{"compound": "rhombohedral B5PAs3Sb", "space_group": "R3m, no. 160", "system": "V_B^{0} center (next to 1 As and 3 Sb), 40-atom supercell, elemental reference states", "method": "hybrid DFT (HSE06)", "remark": "doubtful: it includes the strain energy of another functional's geometry", "formation enthalpy [eV]": 0.6}
{"compound": "monoclinic SrLaGa2", "space_group": "P2_1/m, no. 11", "system": "(010) face, film 4.3 angstroms in thickness", "method": "HSE12s", "remark": "doubtful: it includes the strain energy of another functional's geometry", "surface energy γ [J m-2]": 0.8}
{"compound": "monoclinic PtPd3Te8", "space_group": "C2/m, no. 12", "system": "Br_Te center (site 2 of 3), 1 in every 24 substituted", "method": "DFT (PBEsol)", "electronic DOS in a window of about ±0.4 eV centered on the Fermi energy [states/eV per atom]": 0.459}
{"compound": "cubic CoNiCuAl", "space_group": "F-43m, no. 216", "system": "Ge_Al center, 1 in every 8 substituted", "method": "PET-MAD-S 1.6 (machine-learned potential)", "energy of substitution [eV]": 0.4}
{"compound": "Sr2MgZn", "space_group": "P4/mmm", "system": "(110) surface, 13.7 Å film", "method": "rMS-RPBEl", "remark": "doubtful: it includes the strain energy of another functional's geometry", "surface energy γ [J m-2]": 0.5}
{"compound": "orthorhombic FePd3Cu", "space_group": "Cmcm, no. 63", "system": "(001) face, film 5.8 angstroms in thickness", "method": "DFT-LDA", "workfunction [eV]": 5.2}
{"compound": "monoclinic Sc4HfTiO10", "space_group": "Cm, monoclinic", "system": "Sc-site Hg (site 1 of 4), 1 in every 12 substituted", "method": "hybrid DFT (HSE06)", "calculated widest band gap in the vicinity of the Fermi level [eV]": 3.168, "calculated E_gap (HOMO-LUMO) [eV]": 1.380, "total spin magnetic moment of the cell [Bohr magnetons]": 1, "largest on-site spin moment [Bohr magnetons]": 0.349}
{"compound": "tetragonal Y2Pd2In", "space_group": "P4/mbm, no. 127", "system": "(100) face, film 7.7 angstroms in thickness", "method": "r²SCAN+SOC", "workfunction [eV]": 3.1}
{"compound": "cubic perovskite SrFeO3", "space_group": "Pm-3m, no. 221", "system": "Hf_Sr center, 1 in every 7 substituted", "method": "DFT (r2SCAN)", "electronic DOS in a window of about ±0.4 eV centered on the Fermi energy [states/eV per atom]": 0.200, "spin polarisation in the vicinity of the Fermi level [%]": 1.83, "total spin magnetic moment of the cell [Bohr magnetons]": 29.36, "largest on-site spin moment [Bohr magnetons]": 3.575}
{"compound": "NpAs2", "space_group": "P4/nmm", "system": "(100) surface, 9.8 Å film", "method": "PBEsol+SOC", "magnetic moment per atom [μB per atom]": 0.8}
{"compound": "trigonal HfTaSnS6", "space_group": "P3m1, no. 156", "system": "V_S^{0} center (site 1 of 6), 36 atoms/cell", "method": "rVV10", "electronic DOS in a window of about ±0.4 eV centered on the Fermi energy [states/eV per atom]": 0.387}
{"compound": "trigonal ordered Mg0.5Hg0.5Te", "space_group": "P3m1, no. 156", "system": "(11-20) face, film 4.6 angstroms in thickness", "method": "DFT (PBEsol)", "surface energy γ [J m-2]": 0.2}